First-principles data

CaHf(BO$_{3}$)$_{2}$ (R$\bar{3}$)
functional: r2SCAN
bulk modulus K: 125 GPa

ZnGe$_{2}$O$_{5}$ (P2$_{1}$/c)
functional: r2SCAN
bulk modulus K: 108 GPa